Computed values

formula; symmetry; method; remark; energy with respect to the hexagonal diamond structure [meV/atom]
Si; Ia-3, No. 206; spline MEAM (force field); -; 151.9
Ge; Ia-3; vdW-DF-cx; doubtful: it includes the strain energy of another functional's geometry; 93.36